First-principles data

* Hf2CuAl (P3m1): PBEsol electronic density of states near the Fermi level (within about 0.2 eV) 0.609 states/eV per atom, ⟨vF⟩ 3.389 10⁵ m/s
* WMoO5 (I4mm), at 5 GPa: PBEsol electronic density of states near the Fermi level (within about 0.2 eV) 0.379 states/eV per atom
* hexagonal AgSn2 (P6/mmm), under 6 GPa pressure: r²SCAN electronic density of states near the Fermi level (within about 0.2 eV) 0.337 states/eV per atom
* tetragonal Cs2I6InLi (P4/mmm): r²SCAN (remark: doubtful) electronic density of states near the Fermi level (within about 0.2 eV) 0.122 states/eV per atom
* monoclinic Ge4NiPd2Pt (Pm), ε_biax = -4.5% in the (001) plane, all other strains zero: r²SCAN electronic density of states near the Fermi level (within about 0.2 eV) 0.288 states/eV per atom, E_strain 75.03 meV atom⁻¹, mean in-plane stress σ∥ (positive = tensile) -19.35 GPa
* orthorhombic Ag2AuBi2 (Cmce): PBEsol electronic density of states near the Fermi level (within about 0.2 eV) 0.400 states/eV per atom
* orthorhombic S4Zr3 (Cmmm), (100) plane strained biaxially by -3%: PBE electronic density of states near the Fermi level (within about 0.2 eV) 0.458 states/eV per atom, mean in-plane stress σ∥ (positive = tensile) -5.518 GPa
* NiPb3P4 (I-42m): LDA electronic density of states near the Fermi level (within about 0.2 eV) 0.182 states/eV per atom
* AlBAs2 (Pmma): PBE (remark: doubtful) electronic density of states near the Fermi level (within about 0.2 eV) 0.050 states/eV per atom
* tetragonal FeMnO6Sr2 (P4/mmm), under +2.25% shear between [110] and [001]: PBE electronic density of states near the Fermi level (within about 0.2 eV) 0.150 states/eV per atom, spin polarization near EF 18.32 %, maximum local spin moment 3.421 μB
* tetragonal CN3Nb2Ta2 (P4/mmm): r²SCAN electronic density of states near the Fermi level (within about 0.2 eV) 0.455 states/eV per atom
* trigonal C3GePb4 (P3m1): r²SCAN+rVV10 electronic density of states near the Fermi level (within about 0.2 eV) 0.279 states/eV per atom
* orthorhombic Al3MoNiPt (Amm2), uniaxial strain ∥ [100]: -2.4%: LDA electronic density of states near the Fermi level (within about 0.2 eV) 0.716 states/eV per atom
* rock-salt tin arsenide: r²SCAN+D3(BJ) electronic density of states near the Fermi level (within about 0.2 eV) 0.297 states/eV per atom, ⟨vF⟩ 15.49 10⁵ m/s, GH 41.16 GPa, polycrystalline Young's modulus (Hill) 105.1 GPa, elastic stiffness c11 172.3 GPa, elastic stiffness c12 31.67 GPa
* aluminum: LDA (VWN) electronic density of states near the Fermi level (within about 0.2 eV) 0.398 states/eV per atom, ⟨vF⟩ 15.23 10⁵ m/s
* hexagonal INbP (P-6m2): PW91 electronic density of states near the Fermi level (within about 0.2 eV) 0.929 states/eV per atom